{"formula": "single water molecule incorporated molecularly or as two hydroxyl groups in amorphous indium gallium zinc oxide (In:Ga:Zn = 2:1:1)", "case": "mean across sites adjacent to voids", "xc": "DD-PBE0", "remark": "a learned potential made the glass; not checked against measurements, and a related check on crystals missed", "ΔE(molecule → 2 OH) [eV]": -0.54}
{"formula": "isolated TiO2(001) slab of 4 cation layers cleaved from bulk anatase (I41/amd)", "case": "clean surface", "xc": "one-shot HSE06 on r²SCAN+rVV10 orbitals and geometries", "remark": "not checked against measurements", "E_surf (mean of both faces) [J/m^2]": 1.09}
{"formula": "unimolecular decomposition of BCl2(O2CH)(g) to BCl(O2CH)(g) and Cl(g)", "xc": "CCSD(T)//ωB97X-D3(BJ)", "remark": "not checked against measurements", "BDE(0 K) [eV]": 4.37}
{"formula": "the gas-phase dissociation NEt2 → CH3CHNCH2CH3 + H", "case": "parent molecule: diethylaminyl radical", "xc": "ωB97M-V//ωB97X-D3(BJ)", "remark": "not checked against measurements", "BDE(0 K) [eV]": 1.27}